When antimony-site bismuth in HfPdSb in Pnma (1 in every 8 substituted) is calculated with HSE06, the electronic DOS in a window of about ±0.4 eV centered on the Fermi energy is 0.300 states/eV per atom.
We ran PBEsol on Se substituting for S in Nb2SC MAX phase in P63/mmc (1 in 8) and found that its electronic DOS in a window of about ±0.4 eV centered on the Fermi energy is 0.449 states/eV per atom.